Simulation summary

monoclinic potassium tetrafluoropalladate(II) (space group C2/m, monoclinic); r2SCANh; theoretical least direct gap: 3.80 eV; density: 3.62 g/cm³